compound	space group	theory	result	experimental value
CuLuS2	P3m1	GGA-PBEsol	crystal density 6.691 g/cm³; ⟨d_NN⟩ 2.362 Å; lattice parameter along the a axis 3.803 Å; length of lattice vector c 5.997 Å; mean distance between the lutetium site and the 6 closest atoms 2.666 Å	-
OsS2 (osmium disulfide)	P42/mnm	r²SCAN	crystal density 8.070 g/cm³; ⟨d_NN⟩ 2.322 Å; lattice parameter along the a axis 5.330 Å; length of lattice vector c 3.685 Å; mean distance between the sulfur site and the 3 closest atoms 2.336 Å	OsS2 (cubic, Pa-3): density 9.47 g/cm³